AFQMC on cohesion (with the RPA's size correction) run on PbMg2F6 (lead magnesium fluoride) (space group P-31m, #162) finished: atomisation energy per atom calculated with AFQMC = 4.673 eV atom⁻¹, fraction of the cohesive energy due to electron correlation = 27 %
AFQMC on cohesion (with the RPA's size correction) run on Al2SiS (space group I-42d, #122) finished: atomisation energy per atom calculated with AFQMC = 4.20 eV atom⁻¹, fraction of the cohesive energy due to electron correlation = 36 %
AFQMC on cohesion (with the RPA's size correction) run on alpha-quartz BeF2 finished: atomisation energy per atom calculated with AFQMC = 5.26 eV atom⁻¹, fraction of the cohesive energy due to electron correlation = 19 % [measured: BeF2 (cristobalite): cohesive energy = 4.94 eV per atom]
AFQMC on cohesion (with the RPA's size correction) run on GaSiO3 (space group P1) finished: atomisation energy per atom calculated with AFQMC = 5.68 eV atom⁻¹, fraction of the cohesive energy due to electron correlation = 31 %